DFT results

r2SCAN on HSE06 geometries run on o-HfO2 (Pca2_1, #29), (N_O–V_O) defect complex, charge 0, spin 1/2, on the O site with 3 Hf at a mean 2.10 Å and the O site with 4 Hf at a mean 2.18 Å, about C1 symmetry, nucleus: Hf with 6 O at 2.10 to 2.21 Å, with the most spin (remark: the electron may be partly the host's own) finished: N↑ − N↓ in the atom's Voronoi cell = 0.286 electrons
DD-PBE0 on HSE06 geometries run on 4H-SiC (P63mc), Mg on Si's site next to a vacancy of Si, 4H polytype, charge +1, spin 3/2, on the quasi-cubic site of Si and the quasi-cubic site of Si, about C1 symmetry, nucleus: Si with 4 C at 1.84 to 1.89 Å, 1.84 Å from the atom with the most spin (remark: a state with opposed spins is lower; the ground state is unsure) finished: N↑ − N↓ in the atom's Voronoi cell = 0.010 electrons
PBEsol on HSE06 geometries run on Si, (C_i–F_i) defect complex, charge 0, spin 1/2, about Cs symmetry, nucleus: Si with 4 Si at 2.30 to 2.37 Å, 3.4 Å from the atom with the most spin, mean of 2 alike (remark: sensitive to the k-mesh) finished: N↑ − N↓ in the atom's Voronoi cell = 0.028 electrons
DD-PBE0 on HSE06 geometries run on β-Si3N4 (P6_3/m, #176), point defect Pt_Si, charge -1, spin 1/2, about C1 symmetry, nucleus: Si with 4 N at 1.66 to 1.74 Å, 3.11 Å from the atom with the most spin finished: N↑ − N↓ in the atom's Voronoi cell = 0.004 electrons
HSE run on α-quartz SiO2 (P3221), C on O's site next to Ga on Si's site, charge 0, spin 1/2, about C1 symmetry, nucleus: Si with 3 O at 1.61 to 1.62 Å and 1 C at 1.83 Å, 1.83 Å from the atom with the most spin finished: N↑ − N↓ in the atom's Voronoi cell = 0.030 electrons, spin-up minus spin-down s occupation in the atom's PAW sphere = -0.005 electrons, p contribution to the site's PAW-sphere spin magnetisation = -0.001 electrons, integrated d spin density inside the atomic PAW sphere = 0.011 electrons